1. monoclinic InZrSbO6 (No. 4): r²SCAN+rVV10 cell volume per atom 12 Å^3/atom